DFT results

When cubic Rb4Ca3CdCl12 (rubidium calcium cadmium chloride) (#229) (uniaxial strain ∥ [001]: +0.75%) is calculated with HSE06@PBE, the calculated band-gap energy is 6.1 eV.